Simulation summary

AFQMC on cohesion (with the RPA's size correction) gives InLiS (space group P4/nmm) an AFQMC cohesive energy of 3.28 eV/atom and a relative correlation contribution to the cohesive energy of 42 %. AFQMC on cohesion (with the RPA's size correction) predicts that Be<sub>3</sub>SiB<sub>2</sub> (space group I-42d) has an AFQMC cohesive energy of 4.57 eV/atom and a relative correlation contribution to the cohesive energy of 30 %. AFQMC on cohesion (with the RPA's size correction) predicts that CuCaLi<sub>3</sub>S<sub>3</sub> (space group R3m) has an AFQMC cohesive energy of 3.90 eV/atom and a relative correlation contribution to the cohesive energy of 32 %. AFQMC on cohesion (with the RPA's size correction) gives Y2SnSe4 (space group C2/m) an AFQMC cohesive energy of 4.89 eV/atom and a relative correlation contribution to the cohesive energy of 34 %. AFQMC on cohesion (with the RPA's size correction) predicts that BaCa<sub>2</sub>As<sub>2</sub>O<sub>8</sub> (space group R-3) has an AFQMC cohesive energy of 5.13 eV/atom and a relative correlation contribution to the cohesive energy of 41 %. AFQMC on cohesion (with the RPA's size correction) gives Li<sub>2</sub>B<sub>3</sub>O<sub>4</sub>N (space group Pm) an AFQMC cohesive energy of 6.01 eV/atom and a relative correlation contribution to the cohesive energy of 29 %. AFQMC on cohesion (with the RPA's size correction) predicts that Ba2SrSeO6 (space group Fm-3m) has an AFQMC cohesive energy of 4.84 eV/atom and a relative correlation contribution to the cohesive energy of 47 %. AFQMC on cohesion (with the RPA's size correction) gives ScYF<sub>6</sub> (space group Fm-3m) an AFQMC cohesive energy of 6.02 eV/atom and a relative correlation contribution to the cohesive energy of 21 %. AFQMC on cohesion (with the RPA's size correction) gives BaCdPF (space group P4/nmm) an AFQMC cohesive energy of 3.84 eV/atom and a relative correlation contribution to the cohesive energy of 37 %. AFQMC on cohesion (with the RPA's size correction) gives MgZr(BO<sub>3</sub>)<sub>2</sub> (space group C2/c) an AFQMC cohesive energy of 6.68 eV/atom and a relative correlation contribution to the cohesive energy of 29 %. AFQMC on cohesion (with the RPA's size correction) predicts that yttrium oxide carbodiimide (space group Fmmm) has an AFQMC cohesive energy of 6.78 eV/atom and a relative correlation contribution to the cohesive energy of 32 %. AFQMC on cohesion (with the RPA's size correction) predicts that ZnCdO<sub>2</sub> (space group P-4m2) has an AFQMC cohesive energy of 3.40 eV/atom and a relative correlation contribution to the cohesive energy of 46 %. AFQMC on cohesion (with the RPA's size correction) predicts that Mg3ZnO4 (space group P-6m2) has an AFQMC cohesive energy of 4.72 eV/atom and a relative correlation contribution to the cohesive energy of 31 %. AFQMC on cohesion (with the RPA's size correction) gives TlAsO<sub>3</sub> (space group P2<sub>1</sub>) an AFQMC cohesive energy of 3.96 eV/atom and a relative correlation contribution to the cohesive energy of 55 %. AFQMC on cohesion (with the RPA's size correction) gives BiAg<sub>2</sub>IO<sub>6</sub> (space group R3) an AFQMC cohesive energy of 3.10 eV/atom and a relative correlation contribution to the cohesive energy of 77 %. AFQMC on cohesion (with the RPA's size correction) predicts that 2H-WTe2 (space group P63/mmc) has an AFQMC cohesive energy of 4.70 eV/atom and a relative correlation contribution to the cohesive energy of 82 %. AFQMC on cohesion (with the RPA's size correction) predicts that dimagnesium silicate (space group Cmc2<sub>1</sub>) has an AFQMC cohesive energy of 5.62 eV/atom and a relative correlation contribution to the cohesive energy of 32 %. AFQMC on cohesion (with the RPA's size correction) gives Sc<sub>2</sub>O<sub>2</sub>Se (space group P-3m1) an AFQMC cohesive energy of 6.40 eV/atom and a relative correlation contribution to the cohesive energy of 32 %. AFQMC on cohesion (with the RPA's size correction) gives YNbO4 (space group P2/c) an AFQMC cohesive energy of 7.22 eV/atom and a relative correlation contribution to the cohesive energy of 36 %. AFQMC on cohesion (with the RPA's size correction) predicts that delafossite silver aluminium oxide (space group R-3m) has an AFQMC cohesive energy of 5.17 eV/atom and a relative correlation contribution to the cohesive energy of 39 %. AFQMC on cohesion (with the RPA's size correction) gives AlBe<sub>2</sub>LiO<sub>4</sub> (space group I-4) an AFQMC cohesive energy of 5.88 eV/atom and a relative correlation contribution to the cohesive energy of 27 %. AFQMC on cohesion (with the RPA's size correction) gives ZrSrNSF (space group Pmmn) an AFQMC cohesive energy of 6.04 eV/atom and a relative correlation contribution to the cohesive energy of 32 %. AFQMC on cohesion (with the RPA's size correction) gives MgLiNaS<sub>2</sub> (space group P3m1) an AFQMC cohesive energy of 3.62 eV/atom and a relative correlation contribution to the cohesive energy of 29 %. AFQMC on cohesion (with the RPA's size correction) predicts that CaLi<sub>4</sub>SeI<sub>4</sub> (space group P3m1) has an AFQMC cohesive energy of 3.22 eV/atom and a relative correlation contribution to the cohesive energy of 28 %. AFQMC on cohesion (with the RPA's size correction) gives PbAl2O4 (space group Ama2) an AFQMC cohesive energy of 5.80 eV/atom and a relative correlation contribution to the cohesive energy of 33 %. AFQMC on cohesion (with the RPA's size correction) predicts that Be3WN4 (space group Pmn21) has an AFQMC cohesive energy of 5.78 eV/atom and a relative correlation contribution to the cohesive energy of 42 %. AFQMC on cohesion (with the RPA's size correction) gives Mg<sub>3</sub>LiNaS<sub>4</sub> (space group P3m1) an AFQMC cohesive energy of 3.78 eV/atom and a relative correlation contribution to the cohesive energy of 28 %. AFQMC on cohesion (with the RPA's size correction) gives Ti<sub>2</sub>In<sub>2</sub>O<sub>7</sub> (space group C2/m) an AFQMC cohesive energy of 5.64 eV/atom and a relative correlation contribution to the cohesive energy of 42 %. AFQMC on cohesion (with the RPA's size correction) gives Cs2Se (space group Fm-3m) an AFQMC cohesive energy of 2.64 eV/atom and a relative correlation contribution to the cohesive energy of 39 %. As measured, Cs2Se (phase not stated) has a cohesive energy of 2.85 eV per atom (heats of formation). AFQMC on cohesion (with the RPA's size correction) predicts that AlGeSe (space group R-3m) has an AFQMC cohesive energy of 4.04 eV/atom and a relative correlation contribution to the cohesive energy of 39 %. AFQMC on cohesion (with the RPA's size correction) gives alpha-quartz GeO2 (space group P3121) an AFQMC cohesive energy of 4.99 eV/atom and a relative correlation contribution to the cohesive energy of 41 %. Experiment gives it a cohesive energy of 4.9094 eV per atom (hexagonal, 0 K). AFQMC on cohesion (with the RPA's size correction) predicts that Al2SiTe (space group I-42d) has an AFQMC cohesive energy of 3.79 eV/atom and a relative correlation contribution to the cohesive energy of 39 %.